{"formula": "Ca2Pd2Sb", "sg": "C2/c, #15", "xc": "r²SCAN", "Im ε_inter at ħω = 0.5 eV": 45, "Im ε_inter at ħω = 0.75 eV": 24, "Im ε_inter at ħω = 1 eV": 21, "Im ε_inter at ħω = 1.25 eV": 23, "Im ε_inter at ħω = 1.5 eV": 21, "Im ε_inter at ħω = 2 eV": 16}
{"formula": "IrInSn", "sg": "F-43m, #216", "xc": "r²SCAN", "number of electrons in occupied 5d states per Ir atom": 8.3, "centre of gravity of the occupied Ir 5d states with respect to the Fermi energy [eV]": -2.59, "number of electrons in occupied 5s states per In atom": 1.1, "centre of gravity of the occupied In 5s states with respect to the Fermi energy [eV]": -6.15, "number of electrons in occupied 5p states per In atom": 1.9, "centre of gravity of the occupied In 5p states with respect to the Fermi energy [eV]": -4.00}
{"formula": "In2VBr4", "sg": "Pbam, #55", "xc": "r2SCAN+U+rVV10", "electron effective mass m* [m0]": 0.44}
{"formula": "BaMg2", "sg": "P63/mmc, #194", "xc": "r²SCAN", "bulk modulus B_0 [GPa]": 23}
{"formula": "Er2Ni2Al", "sg": "Immm, #71", "xc": "r²SCAN", "ω_p [eV]": 4.01, "√⟨v_F²⟩ [×10⁵ m/s]": 4.55, "product of resistivity and mean free path [×10⁻¹⁶ Ω m²]": 14.8, "ω_p,min [eV]": 2.70, "largest intraband plasma frequency [eV]": 5.15, "figure of merit ρλ along the optimal transport axis [×10⁻¹⁶ Ω m²]": 10.3}
{"formula": "C7H14NNaO9P2", "sg": "P-1, #2", "xc": "r2SCAN+rVV10", "electron effective mass m* [m0]": 15.00}
{"formula": "Y2FeCuC", "sg": "P4/mmm, #123", "xc": "r²SCAN", "unscreened Drude plasma frequency ħω_p [eV]": 2.77, "lowest plasmon energy [eV]": 13.90, "solar-weighted absorptance of an optically thick sample [%]": 50, "daylight transmittance of a 10 nm film [%]": 29, "width of the hyperbolic frequency range [eV]": 0.00, "mean interband ε″ (800–2500 nm)": 23}
{"formula": "Pb2ZnSi2O7", "sg": "P-421m", "xc": "r²SCAN", "average volume of lead atoms by Bader partitioning [Å³]": 22.0, "average volume of zinc atoms by Bader partitioning [Å³]": 10.6, "average volume of silicon atoms by Bader partitioning [Å³]": 2.8, "average volume of oxygen atoms by Bader partitioning [Å³]": 15.7}
{"formula": "Ca6In2NS", "sg": "Fm-3m, #225", "xc": "r2SCAN+rVV10", "ΔH_f [eV/atom]": -1.0}
{"formula": "KTaCl6", "sg": "C2/c, #15", "xc": "r2SCAN+rVV10", "modulus of rigidity [GPa]": 8.2, "elastic modulus (E) [GPa]": 21.1, "Poisson's ratio": 0.29, "density ρ [g/cm^3]": 3.46, "B [GPa]": 16.6, "universal anisotropy": 0.88}
{"formula": "Sc6Sn2B", "sg": "Fm-3m, #225", "xc": "r²SCAN", "Sc magnetic moment [μB]": 0.18, "Sn magnetic moment [μB]": -0.04, "B magnetic moment [μB]": -0.12}
{"formula": "Y6PdAg5", "sg": "Cmmm", "xc": "r²SCAN", "ΔH_f [eV/atom]": -0.4}